{"compound": "gaseous BHBr", "system": "name: bromohydridoboron", "method": "ωB97M-V//ωB97X-D3(BJ)", "B 2p character of the orbital vacated on vertical ionization [%]": 48, "Br 4p character of the orbital vacated on vertical ionization [%]": 19, "B 2s character of the orbital vacated on vertical ionization [%]": 19, "H 1s character of the orbital vacated on vertical ionization [%]": 4, "fraction of the orbital vacated by vertical ionization not spanned by the occupied free-atom shells [%]": 9, "rms radius of the hole orbital for vertical ionization [Å]": 1.6}
{"compound": "gaseous B(OH2)", "system": "name: aquaboron", "method": "ωB97M-V//ωB97X-D3(BJ)", "B 2p character of the orbital vacated on vertical ionization [%]": 92, "fraction of the orbital vacated by vertical ionization not spanned by the occupied free-atom shells [%]": 7, "rms radius of the hole orbital for vertical ionization [Å]": 1.5}
{"compound": "gaseous BH2(AsH3)", "system": "name: (arsine)dihydridoboron", "method": "ωB97M-V//ωB97X-D3(BJ)", "B 2p character of the orbital vacated on vertical ionization [%]": 70, "H 1s character of the orbital vacated on vertical ionization [%]": 16, "As 4p character of the orbital vacated on vertical ionization [%]": 5, "fraction of the orbital vacated by vertical ionization not spanned by the occupied free-atom shells [%]": 9, "rms radius of the hole orbital for vertical ionization [Å]": 1.7}